Task: estimate the WC result for CoPt$_{2}$Cu (P4/mmm, No. 123) (remark: doubtful: it includes the strain energy of another functional's geometry).
Answer: formation energy per atom -0.11 eV per atom

Task: estimate the r²SCAN result for NbPd$_{2}$Sn (Fm$\bar{3}$m, No. 225).
Answer: formation energy per atom -0.30 eV per atom

Q: What does rVV10 give for LaGaO2S (P4mm)?
A: The formation energy per atom is -2.40 eV per atom.

Task: estimate the LDA result for Hf$_{2}$CrN$_{3}$ (Immm, No. 71) (remark: doubtful: it includes the strain energy of another functional's geometry).
Answer: formation energy per atom -1.65 eV per atom

Task: estimate the PET-OMat-S+D3(BJ) (machine-learned potential) result for Al$_{2}$BAs$_{2}$Sb (Imm2, No. 44).
Answer: formation energy per atom -0.08 eV per atom

Task: estimate the r2SCAN+D4 result for Sr$_{3}$PN (Cm, No. 8).
Answer: formation energy per atom -0.87 eV per atom

Q: What does optB88-vdW give for ScGeNO$_{2}$ (Imma, No. 74) (remark: doubtful: it includes the strain energy of another functional's geometry)?
A: The formation energy per atom is -1.89 eV per atom.

Task: estimate the HSE06 result for Mg$_{4}$NbS$_{3}$O$_{2}$ (Cm, No. 8).
Answer: formation energy per atom -1.51 eV per atom

Q: What does optB88-vdW give for Ta2TiWC3 (R3m) (remark: doubtful: it includes the strain energy of another functional's geometry)?
A: The formation energy per atom is -0.57 eV per atom.

Task: estimate the r2SCAN+D3(BJ)-ATM result for MgScGa (P63/mmc).
Answer: formation energy per atom -0.51 eV per atom

Task: estimate the PBEsol result for Al2Sc3N5 (C2/m).
Answer: formation energy per atom -1.69 eV per atom

Task: estimate the SOGGA11 result for Na3In3Se4S2 (C2/m).
Answer: formation energy per atom -0.78 eV per atom

Task: estimate the PBEsol result for Ti6IrPd (I4/mmm).
Answer: formation energy per atom -0.42 eV per atom

Task: estimate the OFR2 result for VCu (Pm$\bar{3}$m, No. 221).
Answer: formation energy per atom 0.28 eV per atom

Task: estimate the PBEsol result for Pt3O8 (R-3).
Answer: formation energy per atom -0.28 eV per atom

Q: What does PBEsol give for Y$_{4}$InZn (P4/mmm, No. 123)?
A: The formation energy per atom is -0.29 eV per atom.

Q: What does PET-OMat-S (machine-learned potential) give for Al$_{2}$LaZn$_{3}$ (P6/mmm, No. 191)?
A: The formation energy per atom is -0.29 eV per atom.

Task: estimate the WC result for AuNiP (P4/nmm, No. 129) (remark: doubtful: it includes the strain energy of another functional's geometry).
Answer: formation energy per atom -0.11 eV per atom

Q: What does BLYP give for Zr$_{2}$Cd (I4/mmm, No. 139)?
A: The formation energy per atom is -0.11 eV per atom.

Q: What does r2SCAN+D3(BJ) give for Zn$_{2}$AsI (I$\bar{4}$2d, No. 122)?
A: The formation energy per atom is -0.47 eV per atom.

Q: What does MACE-MPA-0 (machine-learned potential) give for Ta4NbMo (Amm2)?
A: The formation energy per atom is -0.07 eV per atom.

Task: estimate the rVV10 result for CaMnBr4Cl2 (C2).
Answer: formation energy per atom -1.49 eV per atom

Task: estimate the optB88-vdW result for AuBiO$_{4}$ (I$\bar{4}$, No. 82) (remark: doubtful: it includes the strain energy of another functional's geometry).
Answer: formation energy per atom -0.26 eV per atom

Task: estimate the PET-OMat-S (machine-learned potential) result for In$_{4}$AlP$_{4}$Sb (R3m, No. 160).
Answer: formation energy per atom -0.23 eV per atom